Crystal & Case & Theory & Remark & Result \\
\hline
interstitial H in amorphous In-La oxide (In:La = 5:1) & mean over 3 sites with 2 In + 1 La around the site & HSE06 & a learned potential made the glass; not checked against measurements & smallest activation energy for an elementary H jump between metal cations, charge state -1 0.49 eV \\
F on O's site in amorphous In-Ga-Zn oxide (In:Ga:Zn = 5:1:6) & mean over sites & DD-PBE0 & a learned potential made the glass; not checked against measurements; a lower hop is often missed; one hop doesn't show how mobile it is & minimum F jump barrier, charge state +1 1.74 eV \\
O interstitial defect in amorphous InGaZnO$_4$ & averaged across sites & HSE06 (relaxed in HSE06) & a learned potential made the glass; not checked against measurements; it may sooner change its charge at some sites; a lower hop is often missed & lowest single-hop barrier (charge -2, the spare oxide ion moves on) 0.94 eV \\
interstitial H in amorphous In-Si oxide (In:Si = 5:1) & mean over sites & HSE06 (relaxed in HSE06) & a learned potential made the glass; not checked against measurements & lowest single-hop barrier, charge +1, proton hopping to another O 0.70 eV \\
substitutional Cl at the O site in a-InGaZnO with In:Ga:Zn = 1:3:6 & averaged across sites & HISS & a learned potential made the glass; not checked against measurements; a lower hop is often missed; one hop doesn't show how mobile it is; the sites that gave a value needn't be typical & minimum Cl jump barrier, charge state +1 1.28 eV \\
interstitial H in a non-crystalline In-Si-Zn mixed oxide (In:Si:Zn = 3:1:2 by moles of metal) & averaged over 8 sites with neighbourhood 1 In + 1 Zn & HSE06 & a learned potential made the glass; not checked against measurements; in r2SCAN it would probably ionise first at some sites & smallest activation energy for an elementary H jump between metal cations, charge state -1 0.86 eV \\
interstitial F in a non-crystalline In-Ga-Zn mixed oxide (In:Ga:Zn = 1:1:4 by moles of metal) & averaged across sites & r2SCAN & a learned potential made the glass; not checked against measurements; a lower hop is often missed; one hop doesn't show how mobile it is & minimum F jump barrier, charge state -1 0.79 eV \\
interstitial H in a non-crystalline In-Ga-Zn mixed oxide (In:Ga:Zn = 2:3:1 by moles of metal) & averaged over 8 sites with neighbourhood 1 In + 1 Ga & HSE06 & a learned potential made the glass; not checked against measurements; in r2SCAN it would probably ionise first at some sites & smallest activation energy for an elementary H jump between metal cations, charge state -1 0.91 eV \\